Computed values

We ran MACE-MPA-0 (machine-learned potential) on KBa2O6Cl [R-3m] and found that its minimum optical phonon frequency ω_min at the Γ point (imaginary modes negative) is -207.2 cm⁻¹.
We ran MACE-MPA-0 (machine-learned potential) on LiTlO [Pmmn] (remark: doubtful: it relaxed to a cell whose proportions differ from the given one's by over 8%) and found that its minimum optical phonon frequency ω_min at the Γ point (imaginary modes negative) is 27.05 cm⁻¹.
When rhombohedral CuInSn [R-3m] is calculated with PBEsol, the minimum optical phonon frequency ω_min at the Γ point (imaginary modes negative) is 44.86 cm⁻¹.
When La3RhPd2Ga3 [P-62m] is calculated with PET-OMAD-S (machine-learned potential), the minimum optical phonon frequency ω_min at the Γ point (imaginary modes negative) is 72.93 cm⁻¹.
We ran PET-OMat-S (machine-learned potential) on orthorhombic InGa4N2As3 [Imm2] and found that its minimum optical phonon frequency ω_min at the Γ point (imaginary modes negative) is 49.19 cm⁻¹.
We ran PBEsol on tetragonal AgCuIn [I4/mmm] and found that its minimum optical phonon frequency ω_min at the Γ point (imaginary modes negative) is 61.92 cm⁻¹.
When InBN2 [R3m] is calculated with PBEsol, the minimum optical phonon frequency ω_min at the Γ point (imaginary modes negative) is 159.1 cm⁻¹.
When trigonal Ga3Al3P4As2 [P3m1] is calculated with PET-OMAD-S (machine-learned potential), the minimum optical phonon frequency ω_min at the Γ point (imaginary modes negative) is 45.49 cm⁻¹.
When monoclinic SbO2IF8 [P21/c] (at 6 GPa) is calculated with r²SCAN+D3(BJ), the minimum optical phonon frequency ω_min at the Γ point (imaginary modes negative) is 65.98 cm⁻¹.
When 4H-germanium (+1.5% shear strain between [0001] and [11-20]) is calculated with GFN1-xTB (tight binding), the minimum optical phonon frequency ω_min at the Γ point (imaginary modes negative) is 41.50 cm⁻¹.
When Al5P2As2Sb [C2] is calculated with PBEsol, the minimum optical phonon frequency ω_min at the Γ point (imaginary modes negative) is 99.57 cm⁻¹, the relative permittivity εr (electronic contribution, averaged over directions) is 9.749 and the mean long-wavelength refractive index is 3.122.
We ran SevenNet-l3i5 (machine-learned potential) on tetragonal Na2TlAsO4 [I-42m] and found that its minimum optical phonon frequency ω_min at the Γ point (imaginary modes negative) is 49.23 cm⁻¹.
We ran PBEsol on trigonal RaSb2O6 [P-31m] and found that its minimum optical phonon frequency ω_min at the Γ point (imaginary modes negative) is 76.63 cm⁻¹, its relative permittivity εr (electronic contribution, averaged over directions) is 3.488, its mean long-wavelength refractive index is 1.868 and its refractive index difference ne − no is -0.132.
We ran HSE06 on tetragonal Sr5Cu [P4/mmm] and found that its minimum optical phonon frequency ω_min at the Γ point (imaginary modes negative) is 26.06 cm⁻¹.
We ran HSE06 on trigonal Nb4W3Mo2 [P-3m1] and found that its minimum optical phonon frequency ω_min at the Γ point (imaginary modes negative) is 112.9 cm⁻¹.
We ran PBEsol on CoNi2Ga [P4/mmm] (-1% biaxial strain in the (001) plane) and found that its minimum optical phonon frequency ω_min at the Γ point (imaginary modes negative) is 161.7 cm⁻¹.
We ran optB88-vdW on trigonal In2AlP2Sb [P-3m1] and found that its minimum optical phonon frequency ω_min at the Γ point (imaginary modes negative) is 55.92 cm⁻¹.
When trigonal Al4NP2As [P3m1] is calculated with GFN1-xTB (tight binding), the minimum optical phonon frequency ω_min at the Γ point (imaginary modes negative) is 23.76 cm⁻¹.
We ran r²SCAN on Ni7SnAl4 [P-3m1] and found that its minimum optical phonon frequency ω_min at the Γ point (imaginary modes negative) is 76.85 cm⁻¹.
We ran MACE-MPA-0 (machine-learned potential) on hexagonal ScCo5 [P6/mmm] and found that its minimum optical phonon frequency ω_min at the Γ point (imaginary modes negative) is 84.00 cm⁻¹.
When hexagonal Re2GaC [P-6m2] is calculated with PET-OMAD-S (machine-learned potential), the minimum optical phonon frequency ω_min at the Γ point (imaginary modes negative) is 100.2 cm⁻¹.
When rhombohedral BAl3PSb3 [R3m] is calculated with PET-OMAD-S (machine-learned potential), the minimum optical phonon frequency ω_min at the Γ point (imaginary modes negative) is 36.83 cm⁻¹.
When orthorhombic CuSnZn2O4 [Pmm2] is calculated with MACE-MPA-0 (machine-learned potential), the minimum optical phonon frequency ω_min at the Γ point (imaginary modes negative) is 57.65 cm⁻¹.
When tetragonal Cd2PbSiSb4 [I-42m] is calculated with PET-OMat-S (machine-learned potential), the minimum optical phonon frequency ω_min at the Γ point (imaginary modes negative) is 28.10 cm⁻¹.